{"formula": "tungsten tetraboride", "sg": "P6_3/mmc", "xc": "r²SCAN", "magnetization M [μ_B/atom]": 0.0}
{"formula": "Zn3BeAl8O16", "sg": "P-4m2", "xc": "r²SCAN", "magnetization M [μ_B/atom]": 0.0}
{"formula": "BiScSe3", "sg": "R3m", "xc": "vdW-DF-cx", "magnetization M [μ_B/atom]": 0.0}
{"formula": "NbRe5Te8", "sg": "P1", "xc": "r2SCAN+rVV10", "magnetization M [μ_B/atom]": 0.0}